A Zn atom (with a share of the trapped electrons; neighbours O at 1.93 and 1.96 Å; nearest metal Zn at 2.51 Å; 1.59 Å from the defect) at an O vacancy with one H 2.7 Å away (charge -1; as H on metal; the missing O was bonded to 4 Zn; the metals nearest to the vacant site are Zn at 1.6 Å, Zn at 1.7 Å, Zn at 1.7 Å, Zn at 2.8 Å and Zn at 3.1 Å) in amorphous indium-zinc oxide (1:5 In:Zn) was studied in r2SCAN ΔSCF (remark: not checked against measurements; a learned potential made the glass; metals trap two of the electrons, and in HSE06 such forms are almost never as stable as charge +1; without the cell's charged background, about 0.2 eV higher per unit of positive charge), where its core-level Zn 2p binding-energy shift (relative to its element's mean in the defect-free film) equals 0.47 eV.

A Zn atom (with a share of the trapped electrons; neighbours O at 1.96, 2.01 and 2.13 Å; nearest metal Zn at 2.41 Å; 2.05 Å from the defect) at an O vacancy with one H 2.2 Å away (charge -1; as H on metal; the missing O was bonded to 1 Ga and 3 Zn; the metals nearest to the vacant site are Zn at 1.5 Å, Zn at 1.9 Å, Zn at 2.1 Å, Ga at 2.3 Å and Ga at 3.4 Å) in amorphous gallium-zinc oxide (1:1 Ga:Zn) was studied in r2SCAN ΔSCF (remark: not checked against measurements; a learned potential made the glass; the structure isn't a minimum in HSE06; metals trap two of the electrons; without the cell's charged background, about 0.2 eV higher per unit of positive charge), where its core-level Zn 2p binding-energy shift (relative to its element's mean in the defect-free film) equals -0.16 eV.

Within r2SCAN ΔSCF, the metal atom (of those within 4 Å) whose 1s level changes most at interstitial H (charge +1) in amorphous gallium-zinc oxide (5:1 Ga:Zn) (remark: not checked against measurements; a learned potential made the glass; without the cell's charged background, about 0.2 eV higher per unit of positive charge; some sites include a lasting rearrangement of the glass) is found to have a core-level Zn 2p binding-energy shift (relative to its element's mean in the defect-free film, lowest of 11 sites where that is Zn) of -0.55 eV, a core-level Zn 2p binding-energy shift (relative to its element's mean in the defect-free film, highest of 11 sites where that is Zn) of 0.97 eV, a core-level Zn 2p binding-energy shift (relative to its element's mean in the defect-free film, mean over the 3 sites where it's bonded to 3 O) of 0.76 eV, a core-level Zn 2p binding-energy shift (relative to its element's mean in the defect-free film, mean over the 5 sites where it's bonded to 4 O) of 0.14 eV and a core-level Zn 2p binding-energy shift (relative to its element's mean in the defect-free film, mean over the 3 sites where it's bonded to 5 O) of -0.15 eV.

A Zn atom (neighbours O at 1.85, 1.93 and 2.02 Å; H at 1.86 Å; nearest metal Zn at 2.84 Å; 1.86 Å from the defect) at an O vacancy holding one H (charge +1; as H on metal; the missing O was bonded to 1 In and 3 Zn; nearest metals In at 1.8 Å, Zn at 2.1 Å, Zn at 2.3 Å, Zn at 3.1 Å and Zn at 3.3 Å) in amorphous indium-zinc oxide (1:1 In:Zn) was studied in LAK ΔSCF on r2SCAN geometries (remark: not checked against measurements; a learned potential made the glass; includes a lasting rearrangement of the glass; without the cell's charged background, about 0.2 eV higher per unit of positive charge), where its core-level Zn 2p binding-energy shift (relative to its element's mean in the defect-free film) equals 0.16 eV.

Silicon substituting for aluminum next to zinc substituting for aluminum in AlN (charge 0, atom: Zn with 4 N at 2.00 to 2.08 Å, part of the defect) was studied in r2SCAN ΔSCF (remark: such values missed their lab check, which had only other elements), where its core-level Zn 2p binding-energy shift (relative to Zn on Al's site at charge -1) equals 0.62 eV, its initial-state part of the Zn 2p shift (relative to Zn on Al's site at charge -1) equals 0.61 eV and its final-state (screening) part of the Zn 2p shift (relative to Zn on Al's site at charge -1) equals 0.01 eV.

A Zn atom (neighbours O at 1.96, 1.99, 2.04 and 2.17 Å; nearest metal Zn at 3.00 Å; 2.27 Å from the defect) at interstitial H (charge +1; as a hydroxyl; nearest metals Zn at 2.3 Å, Zn at 2.5 Å, Ga at 2.6 Å, Zn at 2.8 Å and Zn at 2.9 Å) in amorphous gallium-zinc oxide (1:2 Ga:Zn) was studied in LAK ΔSCF on r2SCAN geometries (remark: not checked against measurements; a learned potential made the glass; without the cell's charged background, about 0.2 eV higher per unit of positive charge), where its core-level Zn 2p binding-energy shift (relative to its element's mean in the defect-free film) equals 0.18 eV.

Within PBEsol ΔSCF on HSE06 geometries, a Zn atom (bonded to 4 O at 1.88 to 2.22 Å; 2.3 Å from the defect's centre; 1.5 Å into the amorphous InGa3Zn2O8 from the interface) at interstitial H (charge +1; 0.9 Å into the amorphous InGa3Zn2O8 from the interface) in a stack of amorphous InGa$_{3}$Zn$_{2}$O$_{8}$ capped with amorphous Al$_{2}$O$_{3}$ (remark: atoms' shifts narrowly missed their lab check; one small model of the interface) is found to have a core-level Zn 2p binding-energy shift (relative to the same atom without the defect) of 0.61 eV, an initial-state part of the Zn 2p shift (relative to the same atom without the defect) of 0.57 eV and a final-state (screening) part of the Zn 2p shift (relative to the same atom without the defect) of 0.04 eV.

A Zn atom (neighbours O at 1.96, 1.97, 2.02 and 2.37 Å; H at 1.64 Å; nearest metal In at 2.97 Å; 1.64 Å from the defect) at interstitial H (charge -1; as H on metal; nearest metals Zn at 1.6 Å, In at 1.8 Å, Zn at 2.3 Å, Zn at 3.3 Å and In at 3.4 Å) in amorphous In-Zn oxide (In:Zn = 1:2) was studied in r2SCAN ΔSCF (remark: not checked against measurements; a learned potential made the glass; usually not the lowest form at this charge; without the cell's charged background, about 0.2 eV higher per unit of positive charge), where its core-level Zn 2p binding-energy shift (relative to its element's mean in the defect-free film) equals -0.02 eV.

A random atom in amorphous InGaZnO$_{4}$ cooled from the melt at 3 K/ps (defect-free) was studied in r2SCAN ΔSCF (remark: not checked against measurements; a learned potential made the glass), where its core-level Zn 2p binding-energy shift (relative to its element's mean in the defect-free film, highest of 16 sites) equals 0.38 eV, its scatter (1σ) of the core-level Zn 2p binding-energy shift (over 16 sites) equals 0.30 eV and its core-level Zn 2p binding-energy shift (relative to its element's mean in the defect-free film, mean over the 12 sites where it's bonded to 4 O) equals 0.08 eV.

A Zn atom (neighbours O at 1.86, 1.90 and 1.99 Å; nearest metal Zn at 2.85 Å; 2.22 Å from the defect) at an O vacancy (charge +2; the missing O was bonded to 1 Ga and 3 Zn; nearest metals Zn at 2.2 Å, Zn at 2.4 Å, Zn at 2.8 Å, Ga at 2.9 Å and Ga at 3.1 Å) in amorphous Ga-Zn oxide (Ga:Zn = 1:5) was studied in r2SCAN ΔSCF (remark: not checked against measurements; a learned potential made the glass; includes a lasting rearrangement of the glass; without the cell's charged background, about 0.2 eV higher per unit of positive charge), where its core-level Zn 2p binding-energy shift (relative to its element's mean in the defect-free film) equals 1.36 eV.

Within HSE06 ΔSCF on r2SCAN geometries, a Zn atom (with a share of the trapped electrons; neighbours O at 2.00, 2.09 and 2.14 Å; nearest metal Zn at 2.47 Å; 1.85 Å from the defect) at an O vacancy holding one H (charge -1; as H on metal; the missing O was bonded to 1 In and 3 Zn; nearest metals Zn at 1.5 Å, Zn at 1.9 Å, In at 2.2 Å, Zn at 2.7 Å and Zn at 2.9 Å) in amorphous In-Zn oxide (In:Zn = 1:3) (remark: not checked against measurements; a learned potential made the glass; it may ionize in a larger cell; metals trap two of the electrons, and in HSE06 such forms are almost never as stable as charge +1; without the cell's charged background, about 0.2 eV higher per unit of positive charge) is found to have a core-level Zn 2p binding-energy shift (relative to its element's mean in the defect-free film) of 0.08 eV.

A Zn atom (neighbours O at 1.88, 1.97, 2.05, 2.08 and 2.50 Å; nearest metal In at 2.91 Å) in a-InGaZnO (In:Ga:Zn = 2:3:1) (defect-free, quenched sample 4) was studied in r2SCAN ΔSCF (remark: not checked against measurements; a learned potential made the glass), where its core-level Zn 2p binding-energy shift (relative to its element's mean in the defect-free film) equals 0.20 eV.

Silicon substituting for indium next to zinc substituting for indium in bixbyite In$_{2}$O$_{3}$ (charge 0, on the In site with 6 O at 2.13 to 2.23 Å, atom: Zn with 5 O at 2.02 to 2.19 Å, part of the defect) was studied in r2SCAN ΔSCF (remark: such values missed their lab check, which had only other elements), where its core-level Zn 2p binding-energy shift (relative to Zn on In's site at charge -1) equals 0.64 eV, its initial-state part of the Zn 2p shift (relative to Zn on In's site at charge -1) equals 0.71 eV and its final-state (screening) part of the Zn 2p shift (relative to Zn on In's site at charge -1) equals -0.07 eV.

Within LAK ΔSCF on r2SCAN geometries, a metal with a share of the trapped electrons at interstitial H (charge -1; with two electrons trapped on metals) in amorphous indium-zinc oxide (2:1 In:Zn) (remark: not checked against measurements; a learned potential made the glass; without the cell's charged background, about 0.2 eV higher per unit of positive charge; most sites may ionize in a larger cell; some sites aren't minima in HSE06; some sites include a lasting rearrangement of the glass; most sites are probably less stable than at charge +1) is found to have a core-level Zn 2p binding-energy shift (relative to its element's mean in the defect-free film, mean over 6 sites where that is Zn) of -0.15 eV, a core-level Zn 2p binding-energy shift (relative to its element's mean in the defect-free film, lowest of 6 sites where that is Zn) of -0.59 eV and a core-level Zn 2p binding-energy shift (relative to its element's mean in the defect-free film, highest of 6 sites where that is Zn) of 0.26 eV.

Within PBEsol ΔSCF on r2SCAN geometries, tin substituting for gallium next to zinc substituting for gallium in beta-Ga$_{2}$O$_{3}$ in C2/m (charge 0, on the Ga site with 6 O at 1.94 to 2.07 Å, atom: Zn with 6 O at 1.99 to 2.27 Å, part of the defect) (remark: such values missed their lab check, which had only other elements) is found to have a core-level Zn 2p binding-energy shift (relative to Zn on Ga's site at charge -1) of 0.45 eV.

Within LAK ΔSCF on r2SCAN geometries, a Zn atom (with a share of the trapped electrons; neighbours O at 2.02, 2.04 and 2.08 Å; nearest metal Ga at 2.56 Å; 1.73 Å from the defect) at an O vacancy (charge 0; the missing O was bonded to 1 Ga and 2 Zn; nearest metals Ga at 1.5 Å, Zn at 1.7 Å, Zn at 2.2 Å, Zn at 3.1 Å and Zn at 3.2 Å) in a-InGaZnO (In:Ga:Zn = 1:1:4) (remark: not checked against measurements; a learned potential made the glass) is found to have a core-level Zn 2p binding-energy shift (relative to its element's mean in the defect-free film) of 0.13 eV.

Within r2SCAN ΔSCF, the metal atom (of those within 4 Å) whose 1s level changes most at an O vacancy (charge +2) in a-InGaZnO (In:Ga:Zn = 5:1:3) (remark: not checked against measurements; a learned potential made the glass; without the cell's charged background, about 0.2 eV higher per unit of positive charge; most sites include a lasting rearrangement of the glass) is found to have a core-level Zn 2p binding-energy shift (relative to its element's mean in the defect-free film, mean over 13 sites where that is Zn) of 0.44 eV, a core-level Zn 2p binding-energy shift (relative to its element's mean in the defect-free film, lowest of 13 sites where that is Zn) of -0.60 eV, a core-level Zn 2p binding-energy shift (relative to its element's mean in the defect-free film, highest of 13 sites where that is Zn) of 1.23 eV, a core-level Zn 2p binding-energy shift (relative to its element's mean in the defect-free film, mean over the 6 sites where it's bonded to 3 O) of 0.89 eV and a core-level Zn 2p binding-energy shift (relative to its element's mean in the defect-free film, mean over the 6 sites where it's bonded to 4 O) of 0.09 eV.

Within PBEsol ΔSCF on r2SCAN geometries, zinc substituting for gallium next to interstitial fluorine in GaN (charge 0, atom: Zn with 3 N at 1.93 to 1.99 Å, 1 F at 1.94 Å and 1 Ga at 2.73 Å, part of the defect) (remark: such values missed their lab check, which had only other elements) is found to have a core-level Zn 2p binding-energy shift (relative to Zn on Ga's site at charge -1) of 1.04 eV.

Within r2SCAN ΔSCF, zinc substituting for copper in Cu$_{2}$O in Pn$\bar{3}$m (charge -1, atom: Zn with 2 O at 1.98 Å and 1 Cu at 2.48 Å, part of the defect) (remark: such values missed their lab check, which had only other elements; less sure, as charge may have moved towards the hole) is found to have a core-level Zn 2p binding-energy shift (relative to Zn on Cu's site at charge +1) of -2.37 eV and a final-state (screening) part of the Zn 2p shift (relative to Zn on Cu's site at charge +1) of -0.24 eV.

Within HSE06 ΔSCF, a Zn atom (bonded to 4 O at 1.84 to 2.14 Å; 3.5 Å from the defect's centre; 1.6 Å into the amorphous InGaZnO4 from the interface) at an O vacancy with added H (charge +1; 0.1 Å into the amorphous SiO2 from the interface) in a stack of model 2 of the amorphous SiO$_{2}$/amorphous InGaZnO$_{4}$ heterostructure (remark: atoms' shifts narrowly missed their lab check; one small model of the interface; includes a wider rearrangement of the stack) is found to have a core-level Zn 2p binding-energy shift (relative to the mean line inside the amorphous InGaZnO4 without the defect) of 0.86 eV.

A Zn atom (neighbours O at 1.98, 1.98 and 2.05 Å; H at 1.63 Å; nearest metal In at 3.16 Å; 1.63 Å from the defect) at an O vacancy holding two H (charge +2; as one H on metal and a hydroxyl; the missing O was bonded to 2 In and 1 Zn; nearest metals Zn at 1.9 Å, In at 2.3 Å, In at 2.5 Å, Zn at 2.7 Å and In at 3.4 Å) in amorphous In-Zn oxide (In:Zn = 5:1) was studied in r2SCAN ΔSCF (remark: not checked against measurements; a learned potential made the glass; without the cell's charged background, about 0.2 eV higher per unit of positive charge), where its core-level Zn 2p binding-energy shift (relative to its element's mean in the defect-free film) equals 0.36 eV.

A Zn atom (neighbours O at 1.95, 2.04, 2.08, 2.15 and 2.32 Å; nearest metal In at 3.05 Å) in a-InGaZnO (In:Ga:Zn = 2:1:2) (defect-free, quenched sample 7) was studied in HSE06 ΔSCF on r2SCAN geometries (remark: not checked against measurements; a learned potential made the glass), where its core-level Zn 2p binding-energy shift (relative to its element's mean in the defect-free film) equals -0.01 eV.

Within HSE06 ΔSCF on r2SCAN geometries, a Zn atom (neighbours O at 1.90, 1.92, 2.00 and 2.13 Å; nearest metal Zn at 2.78 Å; 2.34 Å from the defect) at an O vacancy (charge +2; the missing O was bonded to 1 Ga and 2 Zn; nearest metals Zn at 2.3 Å, Zn at 2.4 Å, Ga at 2.5 Å, Zn at 2.9 Å and Ga at 3.0 Å) in a-InGaZnO (In:Ga:Zn = 1:3:6) (remark: not checked against measurements; a learned potential made the glass; without the cell's charged background, about 0.2 eV higher per unit of positive charge) is found to have a core-level Zn 2p binding-energy shift (relative to its element's mean in the defect-free film) of 0.75 eV.

Within r2SCAN ΔSCF, a selenium vacancy in ZnSe (charge +2, atom: Zn with 3 Se at 2.37 Å, 3.1 Å from the defect) (remark: such values missed their lab check, which had only other elements) is found to have a core-level Zn 2p binding-energy shift (relative to the perfect crystal) of 1.20 eV, an initial-state part of the Zn 2p shift (relative to the perfect crystal) of 1.15 eV and a final-state (screening) part of the Zn 2p shift (relative to the perfect crystal) of 0.05 eV.